First-principles data

crystal & symmetry & system & functional & volume [Å^3/atom] \\
\hline
SnGe2Si3N8 & Pm & -2% uniaxial strain along [001] & PBE & 12 \\